tetragonal RbLiZnO2 in I-4m2, No. 119, (100) facet, t_film = 7.0 Å by mBEEF -> electron affinity (EA) 2.4 eV
rhombohedral Pb3SnO6 in R-3, No. 148, (11-20) facet, t_film = 5.9 Å by LDA -> electron affinity (EA) 4.1 eV
tetragonal KAuC2 in P4/mmm, No. 123, (110) facet, t_film = 6.0 Å by r2SCAN -> electron affinity (EA) 2.5 eV
orthorhombic Cd3HgSe4 in Pmn21, No. 31, (110) facet, t_film = 11.3 Å by PBEsol -> electron affinity (EA) 4.6 eV
Mg2Zn3S5 in Imm2, (100) surface, 3.9 Å film by r2SCAN -> electron affinity (EA) 2.9 eV
tetragonal Ti5Se4 in I4/m, No. 87, (001) facet, t_film = 3.4 Å by LDA -> electron affinity (EA) 3.8 eV
Y2Te3 in Fddd, (010) surface, 12.1 Å film by r2SCAN -> electron affinity (EA) 4.1 eV
monoclinic Ge2SeTe in Cm, No. 8, (010) facet, t_film = 8.1 Å by LAK -> electron affinity (EA) 4.0 eV
CsHg2GaSe4, (001) surface slab, ≈9-Å-thick layer with the outermost Hg substituted by Cu, indices in the ordered crystal's lattice basis by r2SCAN -> electron affinity (EA) 5.5 eV
CdAs2 in P41212, (001) surface, 20.6 Å film by HSE06 -> electron affinity (EA) 3.2 eV
tetragonal MgB2S4 in I4/m, No. 87, (100) facet, t_film = 13.5 Å by PBEsol+D3(BJ) -> electron affinity (EA) 3.9 eV
PdP2S6 in C2, sheet, 2 layers by r2SCAN+D3(BJ) -> electron affinity (EA) 5.6 eV
monoclinic BaAgVTe3 in P21/m, No. 11, (010) facet, t_film = 8.5 Å by r2SCAN -> electron affinity (EA) 4.2 eV
orthorhombic Ca2ZrO4 in Pbam, No. 55, (010) facet, t_film = 4.9 Å by HSEsol -> electron affinity (EA) 1.2 eV
rhombohedral Sr2AsCl in R-3m, No. 166, (11-20) facet, t_film = 6.7 Å by r2SCAN -> electron affinity (EA) 2.7 eV
monoclinic Cs2SrZn2Se4 in C2/m, No. 12, (010) facet, t_film = 8.5 Å by r2SCAN -> electron affinity (EA) 2.3 eV
tetragonal YSc2N3 in P4/nmm, No. 129, (100) facet, t_film = 9.8 Å by HLE16 -> electron affinity (EA) 2.8 eV
monoclinic In3Ga2P4Sb in Cm, No. 8, (010) facet, t_film = 8.2 Å by HISS -> electron affinity (EA) 3.8 eV
RbPtO6I in P312, (11-20) surface, 5.2 Å film by TM -> electron affinity (EA) 4.5 eV
Al2SbBi in I-42d, (110) surface, 13.3 Å film by PBEsol -> electron affinity (EA) 4.1 eV
MgTeMoO6, vanadium substitutional on Mo in a sheet, 1-in-4 replacement by HSEsol (remark: doubtful) -> electron affinity (EA) 7.8 eV
InAl4P4As in R3m, (11-20) surface, 7.9 Å film by HLE16 -> electron affinity (EA) 4.7 eV
KInO2 in P63/mmc, (11-20) surface, 8.3 Å film by HISS -> electron affinity (EA) 1.5 eV
MgLa2O4 in Cmce, (110) surface, 12.5 Å film by v2-sregTM -> electron affinity (EA) 1.5 eV